DFT results

Th<sub>2</sub>MnCoC<sub>2</sub>H<sub>2</sub> (space group P4<sub>2</sub>/mnm) by r2SCAN => volume per atom 13.0 A^3/atom
CuSn2Bi3 (space group P3) by r²SCAN+rVV10 => volume per atom 31.0 A^3/atom